* a free-standing (101) film of 8 cation layers cut from polar orthorhombic (Pca21) Hf0.5Zr0.5O2, polar axis c, Hf and Zr in alternate planes, with 3 × (O replaced by 2 F) on each face per 37 Å² cell: one-shot HSE06 on r²SCAN+rVV10 orbitals and geometries (remark: not checked against measurements; includes the effect of the field from its faces' net charge; it may have no barrier to the lower form; only metastable) excess energy per surface area (mean of both faces, relative to the crystal and free HF and H2O at 0 K) -0.858 J/m², energy relative to the bulk monoclinic (P21/c) phase and free HF and H2O at 0 K -180.4 meV per cation
* free-standing (100) slab of cubic (Fm-3m) ZrO$_2$ with 6 cation layers, H$_2$O adsorbed on both faces, 1 per 26 Å² on each: one-shot HSE06 on r²SCAN+rVV10 orbitals and geometries (remark: not checked against measurements; the film left that phase as it relaxed, and what it became depends on the search) excess energy per surface area (mean of both faces, relative to the crystal and free H2O at 0 K) 0.011 J/m², energy relative to the bulk monoclinic (P21/c) phase and free H2O at 0 K 177.4 meV per cation
* freestanding ZnO thin film with (0001) orientation and 6 cation layers derived from the wurtzite structure (P63mc), 2×2 slab, positive and negative faces covered with NH$_2$⁻ and H⁺, respectively, at 1 per 36 Å² each: PBEsol on r²SCAN+rVV10 geometries (remark: not checked against measurements; unsure, as the film's gap is nearly or fully closed in r2SCAN+rVV10; includes the effect of the field from its faces' net charge) excess energy per surface area (mean of both faces, relative to the crystal and free NH3 at 0 K) 0.968 J/m², energy relative to the bulk wurtzite (P63mc) phase and free NH3 at 0 K 182.0 meV per cation
* substrate-free HfO$_2$ film with a thickness of 6 cation layers, cut parallel to the (001) plane of the polar Pca21 crystal, polar axis: c, cell area: 26 Å², HF uptake: 1 per face per cell, face labels: as-cut polarization: r²SCAN on r²SCAN+rVV10 geometries (remark: not checked against measurements; the film left that phase as it relaxed, and what it became depends on the search) excess energy per surface area (mean of both faces, relative to the crystal and free HF at 0 K) 0.056 J/m², energy relative to the bulk monoclinic (P21/c) phase and free HF at 0 K 76.9 meV per cation